Simulation summary

formula, system, theory, shortest C_ads–La_surf bond distance [angstrom], "largest C-H bond length change, adsorbed minus free molecule [angstrom]"
CH₄ on the bare (0001) facet of hexagonal La₂O₃, "non-dissociative adsorption, θ = 0.83 nm⁻²", r2SCAN+rVV10, 3.27, 0.004